formula, space group, system, theory, result, measured
RhSbS, "P213, cubic", -, r2SCAN, theoretical density 7.63 g/cc; E_compound − E_competing phases -131 meV/atom; crystal binding energy relative to isolated atoms 4.32 eV atom⁻¹, "density 7.79 g/cm³ (pyrite type, 298 K, ordered, X-ray density)"
MgPtGe, "Pnma, orthorhombic", without spin polarization, r2SCAN, theoretical density 9.51 g/cc; crystal binding energy relative to isolated atoms 4.40 eV atom⁻¹; density of states at the Fermi level 0.289 per eV per atom, -
AgTeS, "Pmn21, orthorhombic", -, r2SCAN, theoretical density 6.03 g/cc; E_compound − E_competing phases 36 meV/atom; crystal binding energy relative to isolated atoms 2.74 eV atom⁻¹; density of states at the Fermi level 0.44 per eV per atom, -
RbKAu2I4, "I222, orthorhombic", -, r2SCAN+rVV10, theoretical density 5.47 g/cc; E_compound − E_competing phases 46 meV/atom; crystal binding energy relative to isolated atoms 2.75 eV atom⁻¹, -
GaSn2Br5, "P21/c, monoclinic", -, r2SCAN+rVV10, theoretical density 4.82 g/cc; E_compound − E_competing phases 41 meV/atom; crystal binding energy relative to isolated atoms 2.91 eV atom⁻¹, -
ScCd2In3, "P-3m1, trigonal", -, r2SCAN, theoretical density 7.57 g/cc; E_compound − E_competing phases 28 meV/atom; crystal binding energy relative to isolated atoms 2.47 eV atom⁻¹; density of states at the Fermi level 0.34 per eV per atom, -
cubic perovskite PrAlO3, -, -, r2SCAN, theoretical density 6.74 g/cc, -
tetragonal Sr2MgMoO6, -, -, r2SCAN+U, theoretical density 5.28 g/cc; E_compound − E_competing phases -35 meV/atom, -
K4Ca3(CO3)5, "P-62m, hexagonal", -, r2SCAN, theoretical density 2.34 g/cc; crystal binding energy relative to isolated atoms 5.54 eV atom⁻¹, -
Ni3HgSnS2, "R-3m, rhombohedral", -, r2SCAN, theoretical density 8.17 g/cc; E_compound − E_competing phases -12 meV/atom; crystal binding energy relative to isolated atoms 3.73 eV atom⁻¹; density of states at the Fermi level 0.39 per eV per atom, -
K2ThF6, "P-62m, hexagonal", -, r2SCAN+rVV10, theoretical density 5.06 g/cc; E_compound − E_competing phases -34 meV/atom; crystal binding energy relative to isolated atoms 5.43 eV atom⁻¹, density 4910 kg/m³ (hexagonal)
Zr3Cd, "Pm-3m, cubic", -, r2SCAN, theoretical density 7.27 g/cc; E_compound − E_competing phases 18 meV/atom; crystal binding energy relative to isolated atoms 4.61 eV atom⁻¹; density of states at the Fermi level 0.74 per eV per atom, -
RbHTeO3, "P1, triclinic", -, r2SCAN, theoretical density 3.89 g/cc; E_compound − E_competing phases 36 meV/atom; crystal binding energy relative to isolated atoms 3.64 eV atom⁻¹, -
Ca3Ir(CN)3, P63/m, -, r2SCAN, theoretical density 4.03 g/cc; E_compound − E_competing phases 13 meV/atom; crystal binding energy relative to isolated atoms 5.81 eV atom⁻¹, -
CsI2Br, "Pnma, orthorhombic", -, r2SCAN, theoretical density 4.26 g/cc; E_compound − E_competing phases -18 meV/atom; crystal binding energy relative to isolated atoms 2.19 eV atom⁻¹, -
Ca2MoN3, "P-1, triclinic", -, r2SCAN+rVV10, theoretical density 4.05 g/cc; E_compound − E_competing phases 74 meV/atom; crystal binding energy relative to isolated atoms 5.28 eV atom⁻¹, -